DFT results

GGA-PBEsol run on cubic Ti3Rh (Fm-3m) (remark: not the ground state) finished: bulk modulus = 155 GPa